DFT results

At the r²SCAN+D3(BJ) level, MgZn3Se2Te2 in P3m1 shows an orientationally averaged effective hole mass (harmonic average) of 0.359 m_0.
According to DFT (LDA), BeGePAs in I212121 has an orientationally averaged effective hole mass (harmonic average) of 0.219 m_0.
According to DFT (PBEsol), Lu3InS6 in R3 has an orientationally averaged effective hole mass (harmonic average) of 0.559 m_0, a VRH shear modulus G of 27.51 GPa, a polycrystalline Young's modulus (Hill) of 74.06 GPa, an elastic stiffness constant C11 of 119.1 GPa and an elastic stiffness constant C12 of 68.19 GPa.
According to DFT (r2SCAN), Ga3AlP2N2 in Pm has an orientationally averaged effective hole mass (harmonic average) of 0.443 m_0 and a ΔH_mix relative to Ga3AlP4 (Pm) and Ga3AlN4 (Pm) of 184.0 meV/atom.
At the DFT (r2SCAN) level, CuGa2PSe2 in I-4m2 shows an orientationally averaged effective hole mass (harmonic average) of 0.246 m_0.
At the DFT (PBEsol) level, Sc2Se2Te in Immm shows an orientationally averaged effective hole mass (harmonic average) of 0.212 m_0, a VRH shear modulus G of 30.00 GPa, a polycrystalline Young's modulus (Hill) of 73.73 GPa, an isotropic Poisson ratio (VRH) of 0.229 and a longitudinal acoustic velocity (polycrystalline average) of 4.202 km s⁻¹.
According to LDA+SOC, Fr2NaInF6 in Fm-3m has an orientationally averaged effective hole mass (harmonic average) of 1.146 m_0, a VRH shear modulus G of 22.59 GPa, a polycrystalline Young's modulus (Hill) of 58.50 GPa, an elastic stiffness constant C11 of 73.69 GPa and an elastic stiffness constant C12 of 34.49 GPa.
At the DFT (PBEsol) level, KAg2AlF6 in Fm-3m (remark: doubtful) shows an orientationally averaged effective hole mass (harmonic average) of 5.082 m_0.